compound & space group & case & functional & remark & result & experimental value \\
\hline
Sr$_2$CdSb$_2$ & Cmc2$_1$ & - & DFT-PBEsol & - & V/N 33 Å3/atom & - \\
Zn23CdS4Se20 & R3 & - & HISS & - & calculated largest energy gap near the Fermi level 2.869 eV; calculated HOMO-LUMO gap 2.869 eV & - \\
Fe$_6$ZrGe$_4$ & R$\bar{3}$m & - & DFT-PBEsol & not the ground state & B$_0$ 164 GPa & - \\
Ti$_3$TaC$_2$As$_2$ & P3m1 & B$_{\mathrm{C}}$ center (next to 6 Ti), 1 in 8 & OFR2 & doubtful: it includes the strain energy of another functional's geometry & energy of substitution 1.0 eV & - \\
Y$_2$Zr$_2$N$_3$ & C2/m & - & DFT-PBEsol & - & electronic density of states near the Fermi level (within about 0.2 eV) 0.365 states/eV per atom & - \\
SbAs$_5$S$_3$Se$_6$ & Cm & - & HSE06+D3(BJ) & - & median energy of optical transitions 2.861 eV & - \\
Co$_5$Pt$_6$Ni (001) & Immm & 16.9 Å film & DFT (r2SCAN) & - & magnetic moment 1.1 μB per atom & - \\
La$_6$Ag$_3$Au & Amm2 & - & BEEF-vdW & - & formation energy per atom -0.3 eV per atom & - \\
CrI$_3$ (chromic iodide) & - & 2D sheet & BLYP & - & IP 5.7 eV & - \\
V$_4$Co$_5$Sb$_5$ & I$\bar{4}$ & Mo$_{\mathrm{V}}$ center, 1 in 8 & hybrid DFT (HSE06) & - & energy of substitution 1.5 eV & - \\
PtZnAg$_7$ & Imm2 & - & PET-OMat-S (machine-learned potential) & - & B$_0$ 98 GPa & - \\
β-YPS & - & Au$_{\mathrm{Si}}$ center, 1 in 6 & B1WC & - & calculated largest energy gap near the Fermi level 2.341 eV; calculated HOMO-LUMO gap 1.821 eV; net spin magnetisation per cell 1 μB; largest local spin magnetic moment μ$_{spin}$ 0.481 μB & - \\
CdO (cadmium monoxide) & P6$_3$mc & O$_{\mathrm{i}}^{×}$ center, 32-atom cell & hybrid DFT (HSE06) & - & calculated largest energy gap near the Fermi level 0.898 eV; calculated HOMO-LUMO gap 0.898 eV & undoped CdO (Fm-3m): optical gap = 2.1 eV (mostly optical gaps, may exceed electronic gap) \\
TiMo3Te8 & Pmm2 & neutral Te vacancy (site 2 of 4), 24-atom cell & r2SCAN+rVV10 & - & electronic density of states near the Fermi level (within about 0.4 eV) 0.515 states/eV per atom & - \\
Ti$_2$WAl (110) & Fm$\bar{3}$m & 4.5 Å film & PBEsol+DMFT & - & maximum dynamically screened moment of a d shell in the paramagnetic state 0.308 μB; largest instantaneous d-shell magnetic moment 1.641 μB; mass enhancement factor 1.207 & - \\
Y6PdCu5 & Cmmm & Pt substituting for Cu (site 2 of 3), 1 in 15 & hybrid DFT (HSE06) & - & energy of substitution -2.3 eV & - \\
CaPd$_2$Ga$_3$ & P6/mmm & Zn$_{\mathrm{Ga}}$ center, 1 in 18 & DFT (r2SCAN) & - & electronic density of states near the Fermi level (within about 0.4 eV) 0.409 states/eV per atom & - \\
In$_2$PAs & Pca2$_1$ & V$_{\mathrm{In}}^{×}$ center (next to 3 As and 1 P), 32-atom cell & hybrid DFT (HSE06) & - & calculated HOMO-LUMO gap 0.000 eV & - \\
Sc2Ni3Si & P63/mmc & neutral Ni vacancy, 36-atom cell & DFT (r2SCAN) & - & electronic density of states near the Fermi level (within about 0.4 eV) 0.590 states/eV per atom & - \\
Zr$_2$Ru$_3$PdSi$_3$ & Amm2 & V$_{\mathrm{Si}}^{×}$ center (next to 1 Pd, 6 Ru and 2 Zr), 36-atom cell, from the pure elements & hybrid DFT (HSE06) & doubtful: it includes the strain energy of another functional's geometry & defect formation enthalpy ΔH$_f$ 2.6 eV & - \\
LaNiRuGe$_2$ (100) & I$\bar{4}$m2 & 6.1 Å film & optB88-vdW & - & work function φ 3.5 eV & - \\
SnGeSe$_3$ & P$\bar{3}$1m & - & r2SCAN+rVV10 & - & a-axis length 6.675 Å; theoretical density 5.469 g/cm3; average nearest-neighbor distance 2.468 Å; avg. interlayer spacing 6.740 Å & - \\
NpAs$_2$ (neptunium diarsenide) & P4/nmm & Np$_{\mathrm{i}}^{×}$ center, 24-atom cell & TM & doubtful & net spin magnetisation per cell 25.5 μB & - \\
CoCu3 & C2/m & (010) surface, 4.9 Å film & MEAM (force field) & - & surface energy per unit area 1.5 J/m2 & - \\